DFT results

## GaAs (gallium arsenide), interstitial Pt atom, charge +1, spin 1/2, about C1 symmetry, nucleus: As with 4 Ga at 2.41 to 2.47 Å, 3.93 Å from the atom with the most spin
r2SCAN on HSE06 geometries results
quadrupole coupling eQVzz/h of ⁷⁵As: 26.6 MHz
net spin on the atom (in its Voronoi cell): 0.028 electrons